DFT results

We ran r2SCAN-D4//ωB97X-D3(BJ) on the gas-phase ion-pair formation e⁻ + Ru(C4H6)(CO) → Ru(CO)⁻ + 1,3-C4H6⁺ + e⁻ (ligand: butadiene) (remark: not checked against measurements) and found that its thermochemical threshold energy at 0 K is 10.10 eV.

When the gas-phase ion-pair formation e⁻ + InHMe → InMe⁺ + H⁻ + e⁻ is calculated with ωB97M-V//ωB97X-D3(BJ) (remark: not checked against measurements), the thermochemical threshold energy at 0 K is 8.05 eV.

When the gas-phase dissociative electron attachment e⁻ + Ir(C5Me5)(C2H4) → Ir(C5Me5)⁻ + C2H4 is calculated with PBE0-D3(BJ)//ωB97X-D3(BJ) (remark: not checked against measurements), the thermochemical threshold energy at 0 K is 2.23 eV.

When the reaction GaCl$_{3}$(CO)(g) + e⁻ → GaCl$_{2}$(CO)⁺(g) + Cl(g) + 2e⁻ is calculated with r2SCAN-D4//ωB97X-D3(BJ) (remark: not checked against measurements), the thermochemical threshold energy at 0 K is 11.78 eV.

When ion-pair production in the gas phase (e + SeOBr → SeO⁺ + Br⁻ + e) is calculated with B2GP-PLYP-D3(BJ)//ωB97X-D3(BJ) (remark: not checked against measurements), the thermochemical threshold energy at 0 K is 8.33 eV.

We ran B2GP-PLYP-D3(BJ)//ωB97X-D3(BJ) on the gas-phase DEA pathway of Ru(CO)$_{4}$(PF$_{3}$) with Ru(CO)$_{4}$⁻ as the ionic fragment and PF$_{3}$ as the neutral fragment (remark: not checked against measurements) and found that its thermochemical threshold energy at 0 K is -0.38 eV.

We ran B2GP-PLYP-D3(BJ)//ωB97X-D3(BJ) on the electron-induced cleavage of a free W(CO)$_{2}$(PH$_{3}$) molecule into neutral W(CO)(PH$_{3}$), the CO⁺ fragment ion and 2 outgoing electrons (remark: not checked against measurements) and found that its thermochemical threshold energy at 0 K is 17.09 eV.

We ran PBE0-D3(BJ)//ωB97X-D3(BJ) on the gas-phase dissociative ionization e⁻ + ZnCl2(PH3) → ZnCl(PH3)⁺ + Cl + 2 e⁻ (remark: not checked against measurements) and found that its thermochemical threshold energy at 0 K is 10.66 eV.

We ran PBE0-D3(BJ)//ωB97X-D3(BJ) on the reaction PS$_{2}$(g) + e⁻ → PS⁺(g) + S(g) + 2e⁻ (remark: not checked against measurements) and found that its thermochemical threshold energy at 0 K is 11.46 eV.

When the reaction B(SiH$_{3}$)Cl$_{2}$(g) + e⁻ → B(SiH$_{3}$)Cl⁻(g) + Cl(g) is calculated with CCSD(T)//ωB97X-D3(BJ) (remark: not checked against measurements; a ground state's spin is unsure), the thermochemical threshold energy at 0 K is 4.15 eV.

We ran r2SCAN-D4//ωB97X-D3(BJ) on the gas-phase ion-pair formation e⁻ + Zn(CH2SiMe3)Cl → Zn(CH2SiMe3)⁺ + Cl⁻ + e⁻ (remark: not checked against measurements) and found that its thermochemical threshold energy at 0 K is 8.03 eV.

We ran CCSD(T)//ωB97X-D3(BJ) on the reaction PtOCl$_{2}$(g) + e⁻ → PtOCl⁺(g) + Cl(g) + 2e⁻ (remark: not checked against measurements; a ground state's spin is unsure) and found that its thermochemical threshold energy at 0 K is 12.56 eV.

We ran CCSD(T)//ωB97X-D3(BJ) on the dissociative attachment process e + GeClI$_{2}$ → I⁻ + GeClI in the gas phase (remark: not checked against measurements) and found that its thermochemical threshold energy at 0 K is -2.07 eV.

When Br⁻ formation via the gas-phase ion-pair process ScBr + e → Br⁻ + Sc⁺ + e is calculated with ωB97M-V//ωB97X-D3(BJ) (remark: not checked against measurements; a ground state's spin is unsure), the thermochemical threshold energy at 0 K is 6.93 eV.

When gas-phase dissociative attachment (e + Au(PF$_{3}$) → PF$_{3}$ + Au⁻) is calculated with PBE0-D3(BJ)//ωB97X-D3(BJ) (remark: not checked against measurements), the thermochemical threshold energy at 0 K is -1.24 eV.

When the gas-phase ion-pair formation e⁻ + GeF(OH)2 → GeF(OH)⁺ + OH⁻ + e⁻ is calculated with CCSD(T)//ωB97X-D3(BJ) (remark: not checked against measurements), the thermochemical threshold energy at 0 K is 10.85 eV.

We ran PBE0-D3(BJ)//ωB97X-D3(BJ) on the gas-phase ion-pair formation e⁻ + SiI(NMe2)2 → SiI(NMe2)⁺ + NMe2⁻ + e⁻ (remark: not checked against measurements) and found that its thermochemical threshold energy at 0 K is 9.75 eV.

We ran r2SCAN-D4//ωB97X-D3(BJ) on the reaction SiF$_{2}$(OH)$_{2}$(g) + e⁻ → SiF(OH)$_{2}$⁺(g) + F(g) + 2e⁻ (remark: not checked against measurements) and found that its thermochemical threshold energy at 0 K is 14.42 eV.

When the gas-phase dissociative ionization e⁻ + WF5(NHtBu) → WF5 + NHtBu⁺ (rearranged) + 2 e⁻ is calculated with r2SCAN-D4//ωB97X-D3(BJ) (remark: not checked against measurements), the thermochemical threshold energy at 0 K is 8.46 eV.

We ran ωB97M-V//ωB97X-D3(BJ) on ion-pair production in the gas phase (e + CoOCl$_{2}$ → CoCl$_{2}$⁺ + O⁻ + e) (remark: not checked against measurements; unsure, as CCSD(T) disagrees) and found that its thermochemical threshold energy at 0 K is 10.65 eV.

We ran CCSD(T)//ωB97X-D3(BJ) on the gas-phase dissociative ionization e⁻ + AlH(OEt) → Al(OEt)⁺ + H + 2 e⁻ (remark: not checked against measurements) and found that its thermochemical threshold energy at 0 K is 10.08 eV.

When the gas-phase dissociative ionization e⁻ + Si(NH2)4 → Si(NH2)3⁺ + NH2 + 2 e⁻ is calculated with ωB97M-V//ωB97X-D3(BJ) (remark: not checked against measurements), the thermochemical threshold energy at 0 K is 10.15 eV.

We ran CCSD(T)//ωB97X-D3(BJ) on the reaction MoF$_{2}$Cl$_{2}$(g) + e⁻ → MoFCl$_{2}$⁺(g) + F(g) + 2e⁻ (remark: not checked against measurements) and found that its thermochemical threshold energy at 0 K is 13.65 eV.

We ran ωB97M-V//ωB97X-D3(BJ) on the gas-phase ion-pair formation e⁻ + GaCl3(py) → GaCl2(py)⁺ + Cl⁻ + e⁻ (py: pyridine) (remark: not checked against measurements) and found that its thermochemical threshold energy at 0 K is 6.94 eV.

When the gas-phase ion-pair formation e⁻ + BH2(SiH3) → BH2⁺ + SiH3⁻ + e⁻ is calculated with ωB97M-V//ωB97X-D3(BJ) (remark: not checked against measurements), the thermochemical threshold energy at 0 K is 10.43 eV.

We ran PBE0-D3(BJ)//ωB97X-D3(BJ) on the gas-phase dipolar dissociation e⁻ + Mo(CO)3(PH3) → Mo(CO)2(PH3)⁻ + CO⁺ + e⁻ (remark: not checked against measurements) and found that its thermochemical threshold energy at 0 K is 15.07 eV.

When the gas-phase ion-pair formation e⁻ + WF6 → WF5⁺ + F⁻ + e⁻ is calculated with ωB97M-V//ωB97X-D3(BJ) (remark: not checked against measurements), the thermochemical threshold energy at 0 K is 10.76 eV.

We ran CCSD(T)//ωB97X-D3(BJ) on the gas-phase dissociative ionization e⁻ + BuPO3H2 → CH2CH2P(O)(OH)2⁺ (rearranged) + C2H5 + 2 e⁻ (parent molecule: butylphosphonic acid) (remark: not checked against measurements) and found that its thermochemical threshold energy at 0 K is 11.40 eV.

We ran ωB97M-V//ωB97X-D3(BJ) on ion-pair production in the gas phase (e + SiOCl(OH) → SiCl(OH)⁺ + O⁻ + e) (remark: not checked against measurements) and found that its thermochemical threshold energy at 0 K is 13.39 eV.

When the gas-phase dissociative electron attachment e⁻ + CBr3I → CBr3 + I⁻ is calculated with PBE0-D3(BJ)//ωB97X-D3(BJ) (remark: not checked against measurements), the thermochemical threshold energy at 0 K is -1.41 eV.

We ran r2SCAN-D4//ωB97X-D3(BJ) on the reaction SO$_{2}$(g) + e⁻ → SO⁺(g) + O(g) + 2e⁻ (remark: not checked against measurements) and found that its thermochemical threshold energy at 0 K is 15.99 eV.

When the gas-phase ion-pair formation e⁻ + TiCl2(NEt2) → TiCl(NEt2)⁺ + Cl⁻ + e⁻ is calculated with r2SCAN-D4//ωB97X-D3(BJ) (remark: not checked against measurements), the thermochemical threshold energy at 0 K is 7.53 eV.